DFT results

Hf₃PN (space group Cmcm)
functional: r²SCAN
bulk elastic modulus: 194 GPa

W₄BC (space group P2/c), under biaxial strain of +0.75% in the (100) plane
functional: r²SCAN
lattice parameter a: 4.693 angstrom
b-axis length: 6.168 angstrom
lattice parameter c: 5.334 angstrom
calculated density: 16.31 g cm⁻³
average nearest-neighbor distance: 2.129 angstrom
shortest W–neighbor distance in the first coordination shell: 2.111 angstrom

C₁₆H₁₁BrO (space group P2₁/c)
functional: rVV10
direction-averaged hole mass mh (harmonic mean): 4.337 mₑ

PtAu₄In (space group P6̄m2)
functional: PBEsol
formation energy from the elements: -0.01 eV per atom

NbMoS4 (space group R3m)
functional: r2SCAN+D3(BJ)
density of electronic states g(E) within roughly 0.2 eV on either side of the Fermi level: 0.440 states/eV per atom

AgYPo₂ (space group R3̄m)
functional: TM
me*: 0.50 mₑ

ordered Ba₀.₂₅Sr₀.₇₅S (space group P4/mmm)
functional: AM05
calculated band-gap energy: 2.36 eV

MgZnMo2As4 (space group P-3m1)
functional: MACE-MPA-0 (machine-learned potential)
remark: doubtful: it relaxed to a cell whose proportions differ from the given one's by over 8%
shear modulus (VRH average): 34.20 GPa
Young's modulus E in the Hill approximation: 90.88 GPa
C11: 134.8 GPa
C12: 42.31 GPa
C13: 82.50 GPa
C33: 118.0 GPa